Simulation summary

We ran r2SCANh on As1 P3 Sn2 Zn2 (space group C2, monoclinic) and found that its formation energy from the elements is -0.3 eV per atom.

When Co4 O9 Ta2 (space group P-3c1, trigonal) is calculated with Boltzmann equation in r2SCAN+U+rVV10 (remark: without scattering by spins), the lattice thermal conductivity along the least conductive direction at 300 K (BTE, r2SCAN+U) is 5.77 W/m-K, the ratio of κ_ph along the most conductive direction to that along the least conductive (300 K, Boltzmann equation, r²SCAN+U) is 1.00 and the isotropic average of κ_ph (300 K, r²SCAN+U including dispersion interactions) is 5.8 W/m-K.

We ran r2SCAN+rVV10 on As1 Sc2 Se1 (space group P63/mmc, hexagonal) and found that its total magnetic moment per atom is 0.0 μB per atom.

We ran r2SCAN+rVV10 on the (301) As2 S3 surface (space group Pnma, orthorhombic) and found that its surface energy σ is 0.2 J/m².

We ran r2SCAN on NiIrSi (space group F-43m) and found that its electrical resistivity at 300 K is 4 uOhm cm.

When MnHf8Te6 (space group Pmmn) is calculated with r2SCAN, the bulk modulus B is 64 GPa.

We ran r2SCAN on the (110) surface of CuAgZn2 (space group Fm-3m) and found that its electron work function is 4.7 eV.

When Al2 C1 N1 O1 Sc1 (space group R-3m, rhombohedral) is calculated with r2SCAN, the phonon thermal conductivity κ_ph in the direction where it is highest, from the Boltzmann equation with r2SCAN at 300 K is 32.50 W/m-K.